Relaxed structures from a DFT study of Sc on Si's site at the Si core of the 30° Shockley partial in SiC (F-43m)

They can include metastable forms and reference structures, such as a clean host or a free molecule. Learned potentials proposed many of the starting structures, and made any amorphous part.

The defect in the dipole's cell (C288ScSi287, charge -1), relaxed in r2SCAN:
576
Lattice="16.4965 -15.1155 0.7512 15.6266 15.1155 -0.6638 0 0 12.3218" pbc="T T T"
C 9.607 7.225 -0.273
Si 20.343 5.345 -0.164
C 20.321 7.225 -0.171
Si 11.403 7.852 -0.192
Si 22.092 7.86 -0.226
C 11.422 9.742 -0.172
C 16.854 2.196 -0.053
Si 13.273 2.825 -0.091
Si 18.62 2.829 -0.077
C 13.223 4.709 -0.142
C 18.572 4.713 -0.122
Si 15.004 5.337 -0.121
C 14.987 7.221 -0.133
Si 16.766 7.851 -0.129
C 16.77 9.737 -0.106
Si 13.218 10.367 -0.108
Si 18.546 10.363 -0.124
C 18.568 12.247 -0.074
Si 11.667 0.301 0.041
Si 16.936 0.311 0.032
C 13.269 12.246 -0.038
Si 15.062 12.903 -0.022
C 9.975 -0.362 0.115
Si 9.987 -2.251 0.229
Si 20.63 -2.19 0.18
C 22.512 -5.341 0.318
C 24.3 -2.78 0.332
Si 8.251 -4.813 0.367
Si 24.307 -4.689 0.386
C 8.272 -2.992 0.36
C 6.461 -5.391 0.453
Si 4.704 -2.233 0.546
Si 26.114 -2.188 0.686
C 4.738 -0.337 0.657
Si 3.05 0.318 0.742
C 31.708 -0.319 0.853
Si 29.941 0.311 0.872
C 3.239 2.211 0.912
Si 5.058 2.82 0.973
C 5.099 4.713 1.058
C 26.149 -0.395 1.165
Si 26.53 2.925 1.151
C 26.534 4.801 1.195
Si 6.903 5.318 1.189
Si 8.707 7.871 1.24
C 7.37 -0.501 1.259
C 8.786 2.145 1.317
C 24.752 2.349 1.278
C 10.525 4.699 1.328
Si 22.997 5.387 1.292
C 22.982 7.257 1.298
Si 10.566 2.809 1.384
Si 21.275 2.843 1.408
C 15.904 4.709 1.427
C 21.236 4.728 1.369
Si 12.314 5.333 1.381
Si 17.678 5.339 1.418
C 12.304 7.221 1.363
C 17.657 7.223 1.407
Si 14.093 7.849 1.405
Si 19.432 7.85 1.379
C 14.107 9.735 1.431
C 19.43 9.731 1.398
Si 15.89 10.369 1.445
C 23.05 -0.313 1.506
C 14.181 2.194 1.473
C 19.516 2.204 1.469
Si 15.953 2.824 1.475
C 15.934 12.258 1.505
Si 17.719 12.895 1.495
C 12.524 -0.324 1.62
C 17.842 -0.318 1.585
Si 9.001 0.27 1.571
Si 14.279 0.31 1.583
Si 19.599 0.318 1.555
C 14.413 -12.9 1.694
Si 16.187 -12.272 1.671
C 16.236 -10.378 1.731
Si 18.018 -9.754 1.743
Si 16.218 -4.717 1.739
C 16.17 -2.832 1.689
Si 12.608 -2.208 1.707
Si 17.94 -2.203 1.685
Si 24.676 0.526 1.655
Si 12.689 -9.728 1.781
C 18.032 -7.862 1.765
C 12.69 -7.845 1.8
Si 14.464 -7.227 1.766
Si 19.818 -7.239 1.8
C 14.444 -5.342 1.754
C 19.807 -5.348 1.781
Si 10.885 -4.731 1.817
Si 21.594 -4.713 1.829
C 10.853 -2.849 1.781
C 21.549 -2.826 1.766
Si 7.357 -2.302 1.84
Si 23.328 -2.158 1.785
C 23.414 -7.889 1.919
Si 9.134 -7.242 1.901
C 9.122 -5.374 1.911
C 25.218 -5.337 1.964
Si 5.574 -4.763 2.008
C 5.589 -2.891 2.035
Si 27.03 -4.738 2.113
Si 5.799 0.274 2.112
C 27.073 -2.863 2.191
Si 28.878 -2.223 2.252
C 2.2 -0.326 2.279
Si 0.451 0.316 2.325
C 29.015 -0.323 2.397
Si 27.262 0.312 2.516
C 5.99 2.154 2.503
C 27.373 2.228 2.66
Si 25.656 5.403 2.744
Si 7.816 2.744 2.78
Si 23.893 2.95 2.839
C 7.813 4.662 2.766
C 23.873 4.807 2.826
Si 9.607 5.319 2.841
C 9.608 7.223 2.807
C 13.22 4.704 2.938
Si 20.344 5.348 2.916
C 14.988 7.22 2.947
C 20.323 7.23 2.909
Si 11.405 7.849 2.892
Si 22.093 7.869 2.854
C 11.423 9.739 2.913
C 11.483 2.183 2.967
C 16.856 2.197 3.026
C 22.161 2.226 2.952
Si 13.267 2.818 2.992
Si 18.62 2.83 3.003
C 18.574 4.715 2.958
Si 15.003 5.334 2.96
Si 16.769 7.851 2.952
C 16.778 9.738 2.974
Si 13.216 10.37 2.971
Si 18.558 10.367 2.956
C 13.26 12.261 3.04
C 18.602 12.258 3.005
C 15.19 -0.32 3.129
C 20.475 -0.31 3.128
Si 11.585 0.302 3.134
Si 16.944 0.311 3.112
Si 22.216 0.331 3.055
Si 15.056 12.897 3.058
C 17.066 -12.902 3.201
Si 13.526 -12.272 3.25
Si 18.857 -12.275 3.212
C 13.509 -2.838 3.246
Si 15.27 -2.205 3.217
C 9.791 -0.342 3.216
C 13.566 -10.375 3.304
C 18.907 -10.383 3.284
Si 15.344 -9.75 3.279
Si 20.701 -9.763 3.338
C 15.353 -7.859 3.302
Si 17.133 -7.235 3.301
C 11.783 -5.352 3.343
C 17.117 -5.346 3.288
Si 13.55 -4.721 3.295
Si 18.899 -4.72 3.304
C 18.848 -2.833 3.25
Si 9.942 -2.218 3.314
Si 20.624 -2.194 3.266
C 20.721 -7.866 3.355
C 10.026 -7.849 3.42
Si 11.799 -7.23 3.353
Si 22.516 -7.239 3.43
C 22.519 -5.331 3.397
C 24.325 -2.751 3.408
C 6.454 -5.372 3.534
Si 8.215 -4.732 3.454
Si 24.317 -4.676 3.465
C 8.178 -2.814 3.452
Si 4.767 -2.243 3.622
Si 26.176 -2.175 3.715
C 4.953 -0.349 3.713
Si 3.151 0.303 3.805
C 31.654 -0.322 3.922
Si 29.899 0.316 3.972
Si 24.753 0.543 3.998
C 3.265 2.198 3.986
Si 5.074 2.81 4.046
C 26.403 -0.307 4.068
C 5.105 4.708 4.13
Si 26.537 2.908 4.232
C 26.547 4.78 4.259
Si 6.906 5.318 4.266
Si 8.708 7.872 4.319
C 8.752 2.126 4.416
C 24.778 2.36 4.366
C 10.518 4.689 4.411
Si 22.99 5.396 4.38
C 12.304 7.214 4.443
C 22.978 7.263 4.379
Si 10.553 2.795 4.471
Si 21.268 2.847 4.492
C 15.904 4.708 4.508
C 21.231 4.731 4.451
Si 12.312 5.326 4.462
Si 17.679 5.338 4.498
C 17.657 7.221 4.488
Si 14.092 7.847 4.483
Si 19.431 7.848 4.461
C 14.107 9.736 4.507
C 19.428 9.728 4.482
Si 15.892 10.368 4.522
C 23.179 -0.277 4.614
Si 14.283 0.309 4.645
Si 19.583 0.32 4.647
C 14.183 2.194 4.551
C 19.51 2.206 4.551
Si 15.954 2.824 4.554
C 15.936 12.258 4.577
Si 17.722 12.895 4.564
C 12.531 -0.327 4.668
C 17.831 -0.318 4.671
C 14.396 -12.902 4.773
Si 16.179 -12.272 4.75
C 16.228 -10.379 4.811
Si 18.014 -9.752 4.822
C 18.03 -7.861 4.845
Si 14.463 -7.23 4.848
C 14.443 -5.345 4.836
Si 16.216 -4.719 4.821
C 10.854 -2.855 4.837
C 16.167 -2.834 4.772
C 21.567 -2.812 4.844
Si 12.608 -2.211 4.774
Si 17.936 -2.203 4.767
Si 8.929 0.262 4.823
Si 12.692 -9.734 4.862
C 12.69 -7.851 4.882
Si 19.819 -7.236 4.881
C 19.811 -5.343 4.862
Si 10.886 -4.735 4.885
Si 21.601 -4.705 4.909
Si 23.359 -2.143 4.875
C 23.416 -7.888 4.997
Si 9.132 -7.242 4.964
C 9.122 -5.375 4.958
C 25.217 -5.335 5.042
Si 5.571 -4.768 5.101
C 5.577 -2.901 5.149
Si 7.335 -2.294 5.102
Si 27.024 -4.728 5.191
C 27.058 -2.836 5.268
Si 28.873 -2.21 5.342
C 2.205 -0.324 5.316
Si 0.449 0.314 5.375
Si 5.724 0.291 5.364
C 29.004 -0.314 5.506
Si 27.244 0.344 5.597
C 5.959 2.178 5.602
C 7.343 -0.488 5.681
C 27.381 2.237 5.741
C 7.808 4.67 5.848
Si 25.655 5.391 5.819
Si 7.798 2.759 5.87
Si 23.894 2.92 5.906
C 23.875 4.79 5.899
Si 9.605 5.32 5.921
C 9.608 7.224 5.886
Si 22.09 7.862 5.937
C 11.5 2.185 6.045
C 22.159 2.226 6.026
C 13.224 4.708 6.02
C 18.571 4.714 6.04
Si 15.005 5.336 6.04
Si 20.341 5.347 5.999
C 14.987 7.22 6.027
C 20.32 7.226 5.991
Si 11.405 7.848 5.968
Si 16.767 7.85 6.032
C 11.425 9.737 5.983
Si 13.219 10.368 6.048
Si 18.548 10.361 6.036
Si 22.251 0.338 6.116
C 16.853 2.196 6.109
Si 13.273 2.824 6.071
Si 18.618 2.83 6.086
C 16.772 9.735 6.054
C 18.57 12.246 6.086
C 13.268 12.258 6.114
Si 15.066 12.897 6.136
C 15.172 -0.32 6.213
C 20.494 -0.304 6.189
Si 11.668 0.301 6.202
Si 16.933 0.31 6.195
C 17.065 -12.904 6.272
Si 13.529 -12.267 6.338
Si 18.86 -12.277 6.285
C 13.498 -2.835 6.327
C 18.852 -2.831 6.328
Si 15.262 -2.205 6.298
Si 20.629 -2.189 6.341
C 9.975 -0.361 6.277
C 13.568 -10.374 6.387
C 18.907 -10.385 6.357
Si 20.702 -9.768 6.414
Si 15.345 -9.75 6.362
C 15.354 -7.86 6.383
C 20.72 -7.87 6.433
Si 11.795 -7.23 6.433
Si 17.134 -7.235 6.382
C 11.774 -5.348 6.424
C 17.119 -5.346 6.368
Si 13.544 -4.72 6.375
Si 18.9 -4.718 6.384
Si 9.986 -2.25 6.391
C 10.02 -7.847 6.495
Si 22.514 -7.244 6.51
C 22.516 -5.337 6.478
Si 8.249 -4.81 6.529
Si 24.314 -4.686 6.546
C 8.271 -2.991 6.522
C 24.317 -2.768 6.49
C 6.461 -5.389 6.615
Si 4.706 -2.234 6.706
Si 26.148 -2.173 6.797
C 4.741 -0.337 6.813
Si 3.054 0.318 6.898
C 31.689 -0.322 6.995
Si 29.93 0.314 7.046
C 26.291 -0.277 7.076
C 3.241 2.211 7.071
Si 5.059 2.82 7.133
C 5.098 4.712 7.218
Si 26.528 2.895 7.311
C 26.544 4.77 7.336
Si 6.903 5.317 7.349
C 7.37 -0.5 7.42
C 24.753 2.36 7.421
Si 8.707 7.867 7.399
C 8.786 2.145 7.478
Si 10.566 2.809 7.545
C 10.525 4.7 7.489
C 21.234 4.73 7.531
Si 12.314 5.334 7.542
Si 22.994 5.39 7.457
C 12.304 7.223 7.525
C 22.98 7.259 7.461
Si 19.432 7.851 7.542
C 14.18 2.194 7.635
C 19.516 2.205 7.631
Si 15.952 2.825 7.636
Si 21.275 2.845 7.571
C 15.903 4.709 7.589
Si 17.678 5.339 7.58
C 17.657 7.223 7.569
Si 14.092 7.85 7.564
C 14.106 9.736 7.587
C 19.429 9.731 7.56
Si 15.891 10.369 7.604
C 17.841 -0.318 7.747
C 23.085 -0.323 7.654
Si 9.001 0.27 7.732
Si 14.279 0.31 7.745
Si 19.598 0.319 7.717
Si 24.72 0.539 7.733
C 15.936 12.258 7.663
Si 17.721 12.895 7.652
Si 16.185 -12.273 7.831
C 16.169 -2.834 7.849
Si 17.939 -2.203 7.846
C 12.524 -0.324 7.781
C 14.405 -12.903 7.853
C 16.231 -10.381 7.891
Si 18.015 -9.756 7.903
Si 12.69 -9.737 7.944
C 18.029 -7.865 7.926
Si 14.462 -7.231 7.927
C 14.443 -5.346 7.914
C 19.806 -5.35 7.941
Si 16.217 -4.719 7.9
C 10.853 -2.85 7.942
C 21.549 -2.829 7.923
Si 12.607 -2.209 7.868
Si 23.329 -2.173 7.945
C 12.689 -7.854 7.96
Si 19.816 -7.241 7.961
Si 10.885 -4.732 7.978
Si 21.593 -4.717 7.99
Si 7.357 -2.301 8.002
C 23.413 -7.891 8.079
Si 9.132 -7.241 8.059
C 9.121 -5.372 8.07
C 25.216 -5.343 8.121
Si 5.574 -4.762 8.17
C 5.589 -2.89 8.197
Si 27.025 -4.738 8.26
C 27.065 -2.862 8.32
Si 5.799 0.274 8.272
Si 28.88 -2.223 8.415
C 2.205 -0.326 8.427
Si 0.46 0.317 8.472
C 29.036 -0.329 8.559
Si 27.289 0.299 8.627
C 5.99 2.153 8.664
C 27.379 2.216 8.821
Si 7.816 2.744 8.94
C 7.813 4.662 8.927
Si 25.659 5.398 8.894
Si 23.904 2.937 9
C 23.877 4.798 8.983
Si 9.607 5.319 9.002
C 9.607 7.224 8.968
Si 22.093 7.869 9.016
C 11.483 2.183 9.128
C 22.168 2.223 9.11
C 13.22 4.705 9.1
C 18.574 4.716 9.119
Si 15.003 5.335 9.121
Si 20.343 5.349 9.079
C 14.987 7.222 9.108
C 20.322 7.231 9.071
Si 11.402 7.856 9.052
Si 16.768 7.852 9.113
C 16.776 9.74 9.135
C 11.416 9.751 9.072
Si 13.215 10.369 9.128
Si 18.556 10.368 9.117
Si 22.23 0.328 9.205
C 16.856 2.198 9.188
Si 13.266 2.819 9.153
Si 18.62 2.831 9.165
C 13.262 12.25 9.191
C 18.6 12.259 9.166
Si 15.057 12.903 9.215
C 15.189 -0.32 9.29
C 20.484 -0.311 9.281
Si 11.584 0.303 9.295
Si 16.943 0.312 9.273
C 17.067 -12.901 9.357
Si 13.53 -12.273 9.42
Si 18.857 -12.275 9.37
C 18.906 -10.384 9.443
Si 15.345 -9.75 9.443
C 17.117 -5.346 9.449
C 13.509 -2.838 9.406
C 18.85 -2.833 9.41
Si 15.27 -2.205 9.378
Si 20.627 -2.196 9.426
C 9.79 -0.342 9.377
C 13.566 -10.375 9.467
Si 20.7 -9.765 9.498
C 15.353 -7.859 9.463
C 20.717 -7.87 9.515
Si 11.8 -7.231 9.512
Si 17.133 -7.235 9.463
C 11.783 -5.352 9.502
Si 13.55 -4.721 9.455
Si 18.899 -4.72 9.465
Si 9.942 -2.218 9.475
C 10.027 -7.853 9.569
Si 22.511 -7.247 9.591
C 22.511 -5.346 9.558
Si 8.215 -4.732 9.615
Si 24.305 -4.698 9.625
C 8.178 -2.814 9.613
C 24.303 -2.794 9.562
C 6.453 -5.372 9.696
Si 4.766 -2.242 9.783
Si 26.147 -2.228 9.84
C 4.951 -0.349 9.873
C 26.303 -0.429 9.987
Si 3.149 0.303 9.963
C 31.693 -0.318 10.059
Si 29.938 0.309 10.136
Si 24.748 0.519 10.096
C 3.264 2.198 10.146
Si 5.073 2.809 10.207
C 5.104 4.707 10.291
Si 26.554 2.932 10.411
C 26.546 4.803 10.405
Si 6.905 5.317 10.427
C 24.8 2.334 10.524
Si 22.996 5.388 10.54
C 22.981 7.258 10.539
Si 8.708 7.871 10.481
C 8.751 2.126 10.577
Si 10.552 2.796 10.633
C 10.518 4.691 10.572
C 21.234 4.729 10.61
Si 12.311 5.329 10.623
C 12.302 7.219 10.604
C 17.656 7.222 10.649
Si 14.091 7.85 10.644
Si 19.431 7.849 10.622
C 19.427 9.729 10.643
C 14.183 2.194 10.712
C 19.513 2.205 10.71
Si 15.954 2.825 10.715
Si 21.272 2.844 10.651
C 15.904 4.709 10.669
Si 17.678 5.339 10.659
C 14.105 9.737 10.668
Si 15.889 10.372 10.684
C 15.933 12.262 10.739
Si 17.719 12.897 10.726
C 12.531 -0.327 10.828
C 17.834 -0.318 10.83
C 23.186 -0.287 10.76
Si 14.283 0.309 10.806
Si 19.588 0.319 10.803
C 14.403 -12.897 10.937
Si 16.18 -12.269 10.912
C 16.169 -2.832 10.932
Si 12.608 -2.211 10.935
Si 17.938 -2.203 10.928
C 16.234 -10.375 10.972
Si 18.016 -9.751 10.983
Si 12.697 -9.725 11.027
C 18.031 -7.86 11.006
C 12.692 -7.843 11.042
Si 14.466 -7.226 11.01
Si 19.818 -7.237 11.042
C 14.445 -5.341 10.997
C 19.81 -5.344 11.022
Si 10.886 -4.735 11.045
Si 16.218 -4.717 10.982
C 10.854 -2.855 10.997
C 21.565 -2.816 11.004
Si 23.36 -2.157 11.031
Si 8.928 0.262 10.984
Si 9.134 -7.246 11.121
C 9.123 -5.378 11.117
Si 21.599 -4.71 11.07
C 23.415 -7.89 11.158
C 25.215 -5.337 11.205
Si 5.571 -4.768 11.262
C 5.576 -2.9 11.31
Si 7.335 -2.295 11.263
Si 27.02 -4.713 11.359
C 27.047 -2.813 11.439
Si 28.902 -2.203 11.499
C 2.209 -0.323 11.479
Si 0.453 0.314 11.537
Si 5.721 0.291 11.527
C 29.184 -0.379 11.644
C 7.341 -0.488 11.843
Sc 27.171 0.293 11.757
C 5.957 2.178 11.763
C 27.401 2.414 11.934
Si 7.797 2.759 12.032
C 7.808 4.67 12.009
Si 25.658 5.395 11.981
Si 23.905 2.899 12.072
C 23.882 4.777 12.057
Si 9.604 5.321 12.083
C 11.5 2.185 12.206
C 22.162 2.223 12.183
C 20.496 -0.306 12.344
Si 22.253 0.338 12.27
C 17.068 -12.903 12.434
Si 18.86 -12.277 12.446
C 15.173 -0.319 12.373
Si 13.532 -12.235 12.509
C 18.908 -10.384 12.518
C 13.591 -10.341 12.549
Si 15.355 -9.734 12.524
C 15.363 -7.847 12.544
Si 17.138 -7.228 12.544
C 17.122 -5.342 12.529
Si 13.545 -4.718 12.536
Si 18.901 -4.716 12.545
C 13.499 -2.833 12.488
C 18.853 -2.83 12.489
Si 15.264 -2.204 12.458
Si 20.702 -9.769 12.575
C 20.72 -7.871 12.594
Si 11.796 -7.227 12.594
C 11.775 -5.345 12.585
C 10.02 -7.843 12.655
Si 22.513 -7.245 12.671
